Computed values

Fe2ScLaGe2C (Cm, #8) / r2SCAN meta-GGA / average partial charge on lanthanum by Bader partitioning 1.50 e / average partial charge on scandium by Bader partitioning 1.64 e / average partial charge on iron by Bader partitioning 0.17 e / average partial charge on germanium by Bader partitioning -0.97 e / average partial charge on carbon by Bader partitioning -1.56 e
In3Y2Sr (P4/mmm, #123) / r2SCAN meta-GGA / plasma frequency ω_p 3.56 eV / root-mean-square Fermi velocity 4.73 ×10⁵ m/s / product of electrical resistivity ρ and carrier mean free path λ 21.2 ×10⁻¹⁶ Ω m² / minimum plasma energy ħω_p 2.21 eV / largest principal plasma frequency 4.07 eV / ρλ along the most favorable axis 16.6 ×10⁻¹⁶ Ω m²
Rb2KSbF6 (R3) / r2SCAN meta-GGA / E_hull 53 meV/atom / cohesive energy per atom 3.81 eV per atom / mass density 3.77 g/cm³ / formation energy with SOC -2.791 eV per atom
Al3CuTi2 (R-3m, #166) / r2SCAN meta-GGA / bandwidth of hyperbolic dispersion 0.00 eV / mean ε2 over 800–2500 nm (interband only, no Drude term) 36
Ba2SiS4 (Ama2) / HSE06 hybrid DFT / calculated smallest valence-to-conduction band separation at the same k-point 4.30 eV / calculated band-gap energy (incl. SOC) 4.09 eV
Ir6CrMo (P4/mmm, #123) / r2SCAN meta-GGA / absorptive part of the interband relative permittivity at 0.5 eV 88 / absorptive part of the interband relative permittivity at 0.75 eV 58 / absorptive part of the interband relative permittivity at 1 eV 50 / absorptive part of the interband relative permittivity at 1.25 eV 45 / absorptive part of the interband relative permittivity at 1.5 eV 42 / absorptive part of the interband relative permittivity at 2 eV 44
ULi2GeTe4 (P2/m, #10) / r2SCAN+rVV10 / electron effective mass 4.20 m₀
Pt6Ti5Mg (Immm, #71) / r2SCAN meta-GGA / total DOS at the Fermi energy calculated with SOC 0.66 per eV per atom / E_coh (SOC) 5.59 eV per atom